First-principles data

Within r²SCAN+rVV10, Rb₆PdGe₄Cl₂₄ in C2/m is found to have a volume of 28.7 Å3/atom.
Li₂BiSbSeS₃ in R3m was studied in r²SCAN+rVV10, where its volume equals 21.3 Å3/atom.